Computed values

hydroxylated α-cristobalite SiO2(101) (single silanols, 4.9 OH/nm²), reaction OH* + AcOH → OAc* + H2O (surface group's replacement), lateral cell size 1.63 nm² by HSE06-D3(BJ)//r²SCAN+rVV10 (remark: not checked against measurements) -> barrier height ΔE‡ referenced to the adsorbed reactant state 1.27 eV, E_TS relative to the separated reactants 0.32 eV, ΔE‡_rev (adsorbed products → TS) 0.80 eV